Crystal & System & Functional & Remark & Zero-point vibrational energy [eV] & Lowest normal-mode frequency (harmonic) [cm⁻¹] & Highest normal-mode frequency (harmonic) [cm⁻¹] \\
\hline
gaseous Ti(OMe) & name: methoxotitanium & ωB97X-D3(BJ) & a ground state's spin is unsure & 1.107 & 21 & 3070 \\
gaseous GaH(OH2)⁻ & doublet, in loosely held pieces, anion of: aquahydridogallium & ωB97X-D3(BJ) & - & 0.742 & 80 & 3812 \\